Simulation summary

crystal; space group; theory; net magnetic moment [μB per atom]
VTaKO₅; C2/c; r2SCAN+U; 0.00
MnGeO₄; I4₁md; r2SCAN+U; 0.00
MoNaCs₂Cl₆ double perovskite; -; r2SCAN+U+rVV10; 0.00
FeMnGe; P-3m1; DFT-r2SCAN; 0.56
RhNi₃Zr₂Si₄; P-4m2; DFT-r2SCAN; 0.00
MnCuCsSe₃; P2₁/m; r2SCAN+rVV10; 0.52
Mn₃CrP₆O₂₄; R3; r2SCAN+U; 0.26
CuNiFe2Cr8S16; R3m; DFT-r2SCAN; 0.46